We ran PET-OMat-S+D3(BJ) (machine-learned potential) on Cd2 S3 Zn1 in #36 and found that its energy of mixing from ZnS and CdS in the P63mc structure is 3.100 meV/atom.